Within HSE06-D3(BJ) on r2SCAN+rVV10 geometries, a bilayer of GaSe-type Ga2SSe (Se-Ga-Ga-S from the bottom) on GaSe-type Ga2SSe (S-Ga-Ga-Se from the bottom) in AbbA AccA stacking (sites lettered from the bottom, anions in capitals) (remark: not checked against measurements; sensitive to the layer spacing, which this method didn't relax) is found to have an E − E(AbbA BaaB) of 96.96 meV per unit cell.

a bilayer of GaSe-type Ga2SSe (S-Ga-Ga-Se from the bottom) on GaS in AbbA CbbC stacking (sites lettered from the bottom, anions in capitals, strained to a common lattice) was studied in rev-vdW-DF2 (remark: not checked against measurements; sensitive to the choice of valence shells), where its E − E(AbbA BaaB) equals -2.19 meV per unit cell and its distance from the top atomic plane of the lower layer to the bottom atomic plane of the upper layer equals 3.081 Å.

Within DFT-LDA, a bilayer of GaSe-type In2SSe (S-In-In-Se from the bottom) in AbbA AccA stacking (sites lettered from the bottom, anions in capitals) (remark: not checked against measurements) is found to have an E − E(AbbA BaaB) of 72.66 meV per unit cell, a distance from the top atomic plane of the lower layer to the bottom atomic plane of the upper layer of 3.652 Å and an out-of-plane potential difference (top minus bottom, in vacuum) of 416.4 mV.

Within r2SCAN+rVV10, a bilayer of GaSe-type GaInS2 (S-In-Ga-S from the bottom) on GaSe-type GaInS2 (S-Ga-In-S from the bottom) with its upper layer shifted 5/12 of the cell's long diagonal from AbbA AccA stacking (sites lettered from the bottom, anions in capitals, AbbA BaaB is at 1/3) (remark: not checked against measurements) is found to have an E − E(AbbA BaaB) of 8.45 meV per unit cell and a distance from the top atomic plane of the lower layer to the bottom atomic plane of the upper layer of 3.153 Å.